Calculated properties

VMo₃Te₂S₆ in Pm, +1.6% uniaxial strain along [100] / r2SCAN+D3(BJ) / lattice constant a: 6.045 Å / lattice constant b: 3.211 Å / lattice constant c: 12.59 Å / density: 5.445 g/cm³ / mean distance to the nearest neighbour: 2.439 Å / shortest distance from S to its first shell of neighbours: 2.316 Å